Computed values

Q: What does r²SCAN with spin–orbit coupling give for holes in AuSb2S2 (P21/m) (remark: The undoped crystal's own electrons and holes change the coefficient by 10 μV/K or more up to 10²¹ per cm³ at 300 K, up to 10²¹ at 600 K and up to 10²¹ at 900 K, and the second set's often at heavier doping and lower temperature too. Those values hang on the overlap, and on giving electrons and holes the same relaxation time. r2SCAN can close a real gap. HSE06 gives these bands no gap)?
A: The Seebeck coefficient at 300 K (doping 1e+18 per cm³) is 4 μV/K, the Seebeck coefficient at 300 K (doping 1e+19 per cm³) is 4 μV/K, the Seebeck coefficient at 300 K (doping 1e+20 per cm³) is 4 μV/K and the Seebeck coefficient at 300 K (doping 1e+21 per cm³) is 1 μV/K.

Q: What does r²SCAN give for CuAl2O4 (Cm, monoclinic) (evaluated at temperature T = 600 K)?
A: The median free path (heat carriers) is 10 nm, the median speed (heat carriers) is 3.8 km/s and the median lifetime (heat carriers) is 2.5 ps.